Formula & Symmetry & Case & Method & Remark & Result & expt. \\
\hline
In3GaP4 & P1 & neutral In-on-Ga antisite, 32-atom cell, from the pure elements & r2SCAN+D4 & doubtful: it includes the strain energy of another functional's geometry & defect formation energy 0.18 eV & - \\
half-Heusler TiCoSb & F$\bar{4}$3m & neutral cobalt-site vacancy (V$_\text{Co}$), 24-atom supercell & r2SCAN & - & mean outward displacement of first-shell atoms from the defect site -0.036 Å; largest displacement magnitude among host-lattice atoms 0.051 Å & - \\
fergusonite YTaO$_{4}$ & C2/c & (010)-oriented surface, thickness t = 5.5 Å & PBE & - & average nearest-neighbor distance ⟨d$_{NN}$⟩ 1.923 Å; film thickness measured between the outermost atomic centers 4.724 Å; smallest interatomic separation 1.866 Å & - \\
orthorhombic AgLiS & Cmcm & (100)-oriented surface, thickness t = 4.5 Å & LDA & - & electron affinity (EA) 3.46 eV & - \\
rhombohedral LiHgP & R3m & substitutional selenium on the phosphorus site (Se$_\text{P}$), doped with 25% selenium and biaxially strained by +3% in the (111) plane & PBE & - & length of lattice vector a 4.486 Å; unit-cell parameter c 10.97 Å; average bond length at the dopant site (8 nearest neighbors) 2.827 Å; ΔV$_{atom}$/V$_{atom}$ 4.269 % & - \\
α-HgI$_{2}$ & P4$_{2}$/nmc & sheet, 1-layer & LDA & doubtful & directionally averaged hole effective mass (harmonic mean) 0.929 m_e & - \\
bcc In & - & (110)-oriented surface, thickness t = 16.2 Å & PBE & - & E$_{surf}$ 0.32 J m-2 & In (I4/mmm): mean surface energy 0.63 J/m² (generally measured just below the melting point) \\
rhombohedral AgCoO$_{2}$ & R$\bar{3}$m & (11$\bar{2}$0)-oriented surface, thickness t = 7.1 Å & PBEsol & - & average nearest-neighbor distance ⟨d$_{NN}$⟩ 1.905 Å; film thickness measured between the outermost atomic centers 5.598 Å; smallest interatomic separation 1.820 Å & - \\